First-principles data

Within LDA, ZB Ga0.75Sc0.25N containing 12.5% lanthanum (cation basis) (no applied stress, one SQS realization with cell contents Ga30Sc12La6N48) (remark: not checked against measurements) is found to have a lattice constant a of 4.663 Å.

Within r2SCAN+rVV10, polar orthorhombic (Pca21) HfO2 with Mg on 3.12% of the cation sites and compensating vacancies on 1.56% of the O sites ((111) film at -2% biaxial strain, one quasi-random Hf31MgO63 cell) (remark: not checked against measurements) is found to have a lattice constant a of 5.178 Å, a lattice parameter b of 4.987 Å and a unit-cell dimension along the c axis of 5.022 Å.